Calculated properties

V₂PdGa in #123; PBEsol+SOC; calculated band-gap energy: 0.00 eV
Ga₆P₂As₃Sb in #115, under biaxial strain of +1% in the (001) plane; SevenNet-0 (machine-learned potential); strain energy: 1.235 meV atom⁻¹; avg. in-plane stress (+ = tension): 0.835 GPa
LiFe2IO6 in R3; r²SCAN (remark: without LO-TO splitting); highest optical phonon frequency at Γ: 663 cm-1
Bi₂Sb₄O₈Te in #2; BEEF-vdW; electron effective mass m*: 0.64 m0
Rb₄I₃BrF₄ in #38, +1% uniaxial deformation along [001]; r²SCAN; atomic volume: 29.7 A^3/atom
Ba₄SbCl₅ in #71; N12; mean electronic dielectric constant ε∞: 3.973; n∞ (orientational average): 1.993
KInS2 in P3m1; r²SCAN; formation energy per atom: -1.02 eV/atom
AuF2 in Cmce, +1% uniaxial strain along [001]; r2SCAN+D3(BJ); lattice parameter a: 5.922 angstrom; unit cell dimension b: 5.869 angstrom; lattice parameter c: 5.253 angstrom; density: 8.548 g/cc; mean distance to the closest neighbouring atom: 2.088 angstrom; minimum first-shell distance around F: 2.088 angstrom
Rb₂AuI in #225, using the Cs₂AuI cell parameters; SCAN+rVV10; calculated band-gap energy: 3.29 eV
MgGeN2 in R-3m; PBEsol+D3(BJ) (remark: doubtful: it includes the strain energy of another functional's geometry); formation energy per atom: -0.78 eV/atom
MgHg₃S₄ in #156; r²SCAN; lowest optical-branch frequency at the BZ center (negative for an imaginary mode): 20.52 cm-1
NbMo₂Ru in #40; MS-PBEl; DOS within ~0.2 eV of EF: 0.944 states/eV per atom
Ba₃As₅PN₈O₆ in #1; HSE; calculated band-gap energy: 4.76 eV
NaHf₂N₃ in #164, under biaxial strain of -0.5% in the (0001) plane; vdW-DF3-opt2 (remark: without LO-TO splitting); highest optical phonon frequency at Γ: 640 cm-1
Mg3BN3 in P63/m; MACE-MPA-0 (machine-learned potential) (remark: without LO-TO splitting); highest optical phonon frequency at Γ: 873 cm-1
rock salt MgO, -2% uniaxial deformation along [001]; rigid-ion Morse (force field); strain energy: 3.124 meV atom⁻¹; stress along the uniaxial loading direction (positive for tension): -5.434 GPa
Co₄PtAl₅ in #123; r²SCAN; lattice parameter a: 2.805 angstrom; lattice parameter c: 15.12 angstrom; density: 7.899 g/cc; mean distance to the closest neighbouring atom: 2.472 angstrom
In₃Al₂PAs₄ in #160; HSE; calculated minimum direct band gap: 1.223 eV; hole effective mass (harmonic mean over directions): 0.178 m0
Ti₂AlC in #166; AM05; DOS within ~0.2 eV of EF: 0.373 states/eV per atom; average band velocity magnitude at EF: 3.927 10⁵ m/s
Cd₆HfO₈ in #225; r²SCAN; atomic volume: 13.8 A^3/atom
TiAlRu₂ in #12; r²SCAN; DOS within ~0.4 eV of EF: 0.594 states/eV per atom; maximum zone-centre vibrational frequency of the computational cell: 348.1 cm-1
GaAl2As3 in I-4m2; PET-MAD-S 1.6+D3(BJ) (machine-learned potential); orientation-averaged phonon thermal conductivity at 300 K: 43.34 W/m·K; phonon thermal conductivity perpendicular to the c-axis at 300 K: 46.81 W/m·K; direction-averaged lattice contribution to the thermal conductivity at 300 K with every element isotopically pure: 43.84 W/m·K
Ca₂TlIO₆ in #146; HSE (remark: doubtful); hole effective mass (harmonic mean over directions): 3.634 m0
NaKTe in F-43m; HSE; calculated minimum direct band gap: 2.823 eV